TaNb<sub>2</sub>Ni<sub>2</sub>Al<sub>7</sub> in Cm, no. 8 (uniaxial [010] strain of -3%) was studied in r2SCAN meta-GGA, where its length of lattice vector a equals 13.59 Å, its b-axis lattice constant equals 5.232 Å, its length of lattice vector c equals 4.990 Å, its crystal density equals 6.326 g/cc, its average nearest-neighbor distance equals 2.606 Å and its smallest first-neighbour distance of aluminum equals 2.595 Å.